DFT results

LaHfO2N (I212121) by r2SCAN shifted to the HSE06 gap → index of refraction for a-polarized light (589 nm) 2.47, refractive index along the b axis at 589 nm 2.40, refractive index nc at 589 nm 2.32
Na4BiSc3S8 (R-3m) by r²SCAN → conduction-band effective mass 1.00 m_e
KBaMoF6 (P-31c) by r2SCAN+U shifted to the HSE06 gap → long-wavelength limit of the optical refractive index n∞ 1.53, ion-clamped dielectric constant 2.36, real refractive index (589 nm) 1.55, birefringence in the long-wavelength limit 0.028, refractive-index anisotropy at 589 nm 0.029, Vd 63
Na3YTi2Te6 (C2/m) by r2SCAN+rVV10 → Ti–Te nearest-neighbor distance 2.85 angstrom, Y–Te nearest-neighbor distance 3.05 angstrom, Na–Te nearest-neighbor distance 3.09 angstrom
C15H14BrMnN2O3S (P-1) by r2SCAN+rVV10 shifted to the HSE06 gap → index of refraction at 39° to the b-axis for a wavelength of 589 nm 1.85, RI at 589 nm (almost normal to the bc plane) 1.93, n at 589 nm along the indicatrix axis 45° from the crystallographic c axis 1.96
Ag2PbSiF8 (P2/m) by r²SCAN → Si–F nearest-neighbor distance 1.68 angstrom, Ag–F nearest-neighbor distance 2.36 angstrom, Pb–F nearest-neighbor distance 2.49 angstrom
AgCrF6 (P-1) by r2SCAN+U+rVV10 → VBM offset between the two spin channels 0.41 eV, opposite-spin CBM relative to the overall CBM 1.80 eV
ScAgAu2Al2 (P-3m1) by r²SCAN → density of states at the Fermi level with spin-orbit coupling 0.41 per eV per atom
Hf2Co3Ni (R-3m) by r²SCAN → formation energy from the elements -0.32 eV per atom
Sr2Ti3O8 (C2/m) by r²SCAN → hole effective mass along b 1.5 m_e, hole effective mass at 6° from the c axis 2.7 m_e, hole effective mass at 6° from the normal to the bc plane 17 m_e
BaHf4N6 (Cmcm) by r²SCAN → dE_g/dP -16.0 meV/GPa, theoretical ∂Eg/∂(ln V) 3.07 eV, theoretical volume deformation potential of the minimum direct band gap 3.07 eV, bulk modulus of elasticity 192 GPa
RbNaB2Cl8 (R-3m) by r2SCAN+rVV10 → mean Bader charge on rubidium atoms 0.91 e, mean Bader charge on sodium atoms 0.91 e, mean Bader charge on boron atoms 2.05 e, mean Bader charge on chlorine atoms -0.74 e
Ca2Mg3Pd2 (C2/m) by r²SCAN → modulus of the palladium nuclear quadrupole coupling e²Qq/h 82.4 MHz, Pd NQR frequency ν_NQR (highest line) 22.8 MHz
Ca3Ce2ZrN6 (C2/m) by r²SCAN → mean atomic volume 14.8 Å³/atom
Nb2Mo (I4/mmm) by r²SCAN → average atomic basin volume of niobium from Bader analysis 16.4 Å³, average atomic basin volume of molybdenum from Bader analysis 18.5 Å³
V2O2IBr (Pmm2) by r2SCAN+U+rVV10 → Br 4p PDOS per atom integrated over occupied states 5.4, normalized first moment of the occupied Br 4p projected density of states about the VBM -3.39 eV
BaSrAgZn (Amm2) by r²SCAN → zz component of the Ba electric-field-gradient tensor in its principal axis system -2.11 ×10²¹ V/m², ηQ(Ba) 0.17, modulus of the barium nuclear quadrupole coupling e²Qq/h 12.1 MHz, Ba NQR frequency ν_NQR (highest line) 6.06 MHz, zz component of the Sr electric-field-gradient tensor in its principal axis system 2.16 ×10²¹ V/m², ηQ(Sr) 0.81
NiAu8Zn2 (C2/m) by r²SCAN → magnetization M 0.00 μB per atom
LiTlAl2Br8 (P-3) by r2SCAN+rVV10 → zz component of the Li electric-field-gradient tensor in its principal axis system 0.00 ×10²¹ V/m², zz component of the Tl electric-field-gradient tensor in its principal axis system -0.74 ×10²¹ V/m², ηQ(Tl) 0.00, zz component of the Al electric-field-gradient tensor in its principal axis system -0.11 ×10²¹ V/m², ηQ(Al) 0.00, modulus of the aluminum nuclear quadrupole coupling e²Qq/h 0.389 MHz
Sr2ZrTiO6 (I4/m) by r²SCAN → hole effective mass mh* in the (001) plane 3.0 m_e, hole mass parallel to the c-axis 1.3 m_e
Rb4NaCu3F12 (I4/mmm) by r²SCAN → electron effective mass mn* (density of states) 1.8 m_e, conduction-band effective DOS at 300 K 5.9e+19 cm⁻³, energy difference from the first conduction band to the next with the same spin 0.52 eV, valence-band hole effective mass 0.99 m_e, density of states effective mass of holes 4.6 m_e, 300 K effective density of valence-band states NV 2.5e+20 cm⁻³
4H-NbSe2 (P-6m2) by r2SCAN+rVV10 → interband ε2 averaged over 800–2500 nm 3.6
ScTeSe4 (C2/m) by r2SCAN+rVV10 → Sc-3d N(EF) per eV per Sc atom 0.21, Te-5s N(EF) per eV per Te atom 0.27, Te-5p N(EF) per eV per Te atom 0.047, Se-4p N(EF) per eV per Se atom 0.53
Y2Al2Ge3 (C2/m) by r²SCAN → volume-specific absorption cross-section σ_abs/V of a small sphere in H₂O (400–700 nm) 11 μm²/μm³, volume-specific absorption cross-section σ_abs/V of a small sphere in H₂O (700–1350 nm) 4.8 μm²/μm³